r²SCAN on HSE06 geometries predicts that a vacancy of Si next to a vacancy of Si in diamond cubic Si (space group Fd-3m) (charge -1, spin 1/2, about Cs symmetry, nucleus: Si with 3 Si at 2.34 to 2.35 Å, 5.89 Å from the atom with the most spin) (remark: the ground state is unsure; may not be the lowest state of this charge; may be spin-contaminated; not the lowest state that a search found; the isotropic part lacks core polarization) has an A_iso(²⁹Si) of 307 MHz and a b(²⁹Si) (A∥ = a + 2b) of 43.8 MHz.